DFT results

Task: estimate the r2SCAN+rVV10 result for the 180-degree domain wall lying in (010) in ferroelectric Pca21 HfO2 (tetragonal pattern kept, polar layers shifted by half a cell, -1% biaxial strain perpendicular to the polar axis).
Answer: average length of the bonds formed by Hf within a ferroelectric domain 2.134 Å, mean bond length d_av of Hf in the domain-wall layer 2.168 Å and mean Hf bond length at the transition state for domain-wall motion 2.124 Å

Task: estimate the r2SCAN+rVV10 result for Hf-substituted brookite TiO2 (4 Hf replacing Ti per 8 formula units) (single stress-free SQS cell, P1) (remark: not checked against measurements; the brookite cell's phonons weren't tested).
Answer: average Hf bond length 2.068 Å, effective co-ordination number of hafnium 5.9, average Ti bond length 1.956 Å and effective co-ordination number of titanium 5.8

Task: estimate the r2SCAN+rVV10 result for the 180-degree domain wall lying in (010) in ferroelectric Pca21 Hf0.5Zr0.5O2 (with the tetragonal pattern reversed and the polar layers in register, which is locally Pbca, cations ordered in planes that alternate along c, at +2% biaxial strain across the polar axis).
Answer: average length of the bonds formed by Hf within a ferroelectric domain 2.164 Å, average length of the bonds formed by Zr within a ferroelectric domain 2.180 Å, mean bond length d_av of Hf in the domain-wall layer 2.161 Å, mean bond length d_av of Zr in the domain-wall layer 2.176 Å, mean Hf bond length at the transition state for domain-wall motion 2.153 Å and mean Zr bond length at the transition state for domain-wall motion 2.168 Å

Task: estimate the r2SCAN+rVV10 result for an anatase cell of 8 TiO2 units with 3 of its titanium atoms replaced by hafnium (single stress-free SQS cell, P2) (remark: not checked against measurements).
Answer: average Hf bond length 2.057 Å, effective co-ordination number of hafnium 6, average Ti bond length 1.955 Å and effective co-ordination number of titanium 5.9